Calculated properties

## Ru3FeMg3Sb2TeO20 (#35)
r2SCAN meta-GGA results
ρ: 5.74 g cm⁻³
E_compound − E_competing phases: 34 meV per atom
atomisation energy per atom: 4.73 eV atom⁻¹

## Hg2OS (P1)
r2SCAN+rVV10 results
ρ: 8.98 g cm⁻³
E_compound − E_competing phases: 10 meV per atom
atomisation energy per atom: 2.41 eV atom⁻¹
electronic DOS g(E_F): 0.06 per eV per atom

## ZrK2Rb2Po4 (#62)
r2SCAN+rVV10 results
ρ: 4.65 g cm⁻³
E_compound − E_competing phases: -6 meV per atom
atomisation energy per atom: 3.16 eV atom⁻¹

## ZnOs4Zr3 (#229)
r2SCAN meta-GGA results
ρ: 13.82 g cm⁻³
atomisation energy per atom: 6.72 eV atom⁻¹
electronic DOS g(E_F): 0.588 per eV per atom

## CrGe4 (#164)
r2SCAN meta-GGA results
ρ: 5.46 g cm⁻³
E_compound − E_competing phases: 30 meV per atom
atomisation energy per atom: 3.77 eV atom⁻¹
electronic DOS g(E_F): 0.05 per eV per atom

## Ni2Cr3C (#213)
r2SCAN meta-GGA results
ρ: 7.34 g cm⁻³
E_compound − E_competing phases: 72 meV per atom
atomisation energy per atom: 4.49 eV atom⁻¹
electronic DOS g(E_F): 0.84 per eV per atom

## InAlNbTe5 (R3m)
r2SCAN+rVV10 results
ρ: 6.00 g cm⁻³
E_compound − E_competing phases: 107 meV per atom
atomisation energy per atom: 3.60 eV atom⁻¹
electronic DOS g(E_F): 0.02 per eV per atom

## CuP3 (#160), ISPIN = 1
r2SCAN+rVV10 results
ρ: 3.73 g cm⁻³
atomisation energy per atom: 3.60 eV atom⁻¹
electronic DOS g(E_F): 0.493 per eV per atom